{"compound": "In₃B₂SbAs₄", "space_group": "Imm2", "method": "r2SCAN meta-GGA", "E_form [eV per atom]": 0.10}
{"compound": "Ga₃AlNSb₃", "space_group": "R3m", "system": "in the Ga₃AlNAs₃ lattice", "method": "DFT-LDA", "mean density of states in a window of roughly ±0.2 eV centred on E_F [states/eV per atom]": 0.173}
{"compound": "Ta₂MoPd₉", "space_group": "P4/mmm", "system": "+2.4% (001) biaxial strain", "method": "DFT (PBEsol)", "lattice strain perpendicular to the (001) planes [%]": -2.861}
{"compound": "TaPt2Al5", "space_group": "I4/mmm", "method": "HISS", "volume per atom [Å³ per atom]": 15.2}
{"compound": "Au₇Li", "space_group": "I4/mmm", "method": "DFT (PBEsol)", "B_0 [GPa]": 150}
{"compound": "C₂F₆Te", "space_group": "P2₁/m", "method": "DD-RSH-CAM", "calculated lowest direct bandgap [eV]": 5.494}
{"compound": "Ca₄AgTiN₂", "space_group": "Amm2", "method": "DFT (PBEsol)", "E_form [eV per atom]": -0.39}
{"compound": "HfVS₃Te", "space_group": "P3m1", "system": "-3% (0001) biaxial strain", "method": "rev-vdW-DF2", "volume per atom [Å³ per atom]": 20.9}
{"compound": "YPtP", "space_group": "P-6m2", "method": "r2SCAN meta-GGA", "lattice constant a [Å]": 4.100, "c lattice constant [Å]": 3.919, "ρ [g cm⁻³]": 9.165, "mean nearest-neighbour (NN) spacing [Å]": 2.603}
{"compound": "Ru₂Mo₂Si₃Ge", "space_group": "P4mm", "method": "PET-OMat-S (machine-learned potential)", "Hill shear modulus [GPa]": 70.33, "VRH Young's modulus [GPa]": 189.7, "single-crystal elastic constant C11 [GPa]": 317.6, "single-crystal elastic constant C12 [GPa]": 157.3, "single-crystal elastic constant C13 [GPa]": 152.4, "single-crystal elastic constant C33 [GPa]": 321.9}
{"compound": "ordered SnSe₀.₄Te₀.₆", "space_group": "Immm", "method": "PET-OMat-S (machine-learned potential)", "E_form [eV per atom]": -0.34}
{"compound": "Hf₄VRuN₄", "space_group": "Cm", "method": "PBEsol+DMFT", "long-time d-shell moment in the paramagnet (maximum over sites) [μB]": 0.342, "largest equal-time local magnetic moment of any d shell [μB]": 1.764, "QP mass enhancement": 1.179}
{"compound": "Ti₂CrIr₂CuGa₂", "space_group": "P-4m2", "method": "SevenNet-l3i5 (machine-learned potential)", "single-crystal elastic constant C44 [GPa]": 75.15, "Poisson's ratio ν_H in the Hill approximation": 0.426, "v_L (polycrystal) [km/s]": 4.584, "polycrystalline transverse sound velocity [km/s]": 1.643, "elastic Debye temperature θ_D [K]": 230.4}
{"compound": "Co₇Au", "space_group": "Fm-3m", "method": "EAM (force field)", "volume per atom [Å³ per atom]": 11.9}
{"compound": "TmAgSe₂", "space_group": "P-42₁m", "method": "MACE-MPA-0 (machine-learned potential)", "B_0 [GPa]": 49}
{"compound": "RbGaTe2", "space_group": "Ama2", "method": "WC", "conduction-band effective mass [m0]": 0.71}
{"compound": "NaYIn2Br6", "space_group": "R3", "method": "r2SCAN meta-GGA", "volume per atom [Å³ per atom]": 34.4}
{"compound": "Ta₄VFe₅", "space_group": "P4/mmm", "method": "BEEF-vdW", "remark": "doubtful", "total magnetic moment per atom [μ_B/atom]": 0.46}
{"compound": "Ag2CuNTe4", "space_group": "P-42c", "method": "MACE-MPA-0 (machine-learned potential)", "highest zone-center phonon frequency of the computed cell [1/cm]": 385.3, "energy difference ΔE with respect to the I-4 ordered configuration [meV atom⁻¹]": -1.455}
{"compound": "MgZn3C4N8", "space_group": "R-3m", "method": "BEEF-vdW", "volume per atom [Å³ per atom]": 11.2}
{"compound": "TaRuCoNi", "space_group": "Pmmm", "method": "DFT (PBEsol)", "total magnetic moment per atom [μ_B/atom]": 0.20}
{"compound": "Hf₄VSSe₉", "space_group": "P3m1", "method": "rVV10", "mean density of states in a window of roughly ±0.4 eV centred on E_F [states/eV per atom]": 0.281, "spin polarization near E_F [%]": 61.08, "largest single-site spin moment (m_max) [μB]": 1.347}
{"compound": "Ni₄Al", "space_group": "I4/m", "method": "PET-OMat-S (machine-learned potential)", "lowest zone-centre optic mode frequency (negative when imaginary) [1/cm]": 186.9}
{"compound": "CaAg₂S₂", "space_group": "P-3m1", "system": "P = 5 GPa", "method": "r2SCAN meta-GGA", "hole conductivity effective mass (directional harmonic mean) [m0]": 0.490, "median energy of optical transitions [eV]": 5.820}
{"compound": "LiSr₂RuO₆", "space_group": "I4/m", "method": "N12", "volume per atom [Å³ per atom]": 11.7}
{"compound": "Ca₂BiTaO₆", "space_group": "Fm-3m", "method": "r2SCAN meta-GGA", "hole conductivity effective mass (directional harmonic mean) [m0]": 0.344, "energy per atom referenced to the Amm2 structure [meV atom⁻¹]": 136.8}
{"compound": "Zr₃Nb₃Ir₂", "space_group": "Pmm2", "system": "under +2.25% shear between [100] and [001]", "method": "r²SCAN+rVV10+SOC", "mean density of states in a window of roughly ±0.2 eV centred on E_F [states/eV per atom]": 0.794}
{"compound": "Ga₅AlP₂As₄", "space_group": "Pmm2", "method": "DFT (PBEsol)", "volume per atom [Å³ per atom]": 21.8}
{"compound": "CuAl₂NSe₂", "space_group": "I-4m2", "method": "PET-MAD-S 1.6 (machine-learned potential)", "E_form [eV per atom]": -0.81}
{"compound": "Cd3ZnSTe3", "space_group": "R3m", "method": "HSE06 hybrid DFT", "conduction-band effective mass [m0]": 0.13}
{"compound": "Cu₂ZnGeTe₄", "space_group": "Ama2", "method": "MACE-MPA-0 (machine-learned potential)", "volume per atom [Å³ per atom]": 28.3}
{"compound": "Pt₄BSi", "space_group": "C2/m", "method": "MACE-MPA-0 (machine-learned potential)", "volume per atom [Å³ per atom]": 14.4}